AgCdAsS$_{4}$ (I$\bar{4}$, tetragonal) by BEEF-vdW → average electron effective mass 0.25 m_0
BaRuZnGe$_{2}$ (I$\bar{4}$m2, tetragonal) by DFT-PBEsol → bulk resistivity at room temperature 45 μΩ cm